DFT results

Q: What does r2SCAN+rVV10 fit to orders, Monte Carlo give for KMn2PSe (I4mm) (transition: Néel)?
A: The Néel point from a spin-model fit to magnetic orders is 612 K.

Task: estimate the r2SCAN with spin-orbit coupling result for triclinic K2In2Al3F13 (P-1).
Answer: energy gap from the r2SCAN meta-GGA with spin-orbit interaction 2.61 eV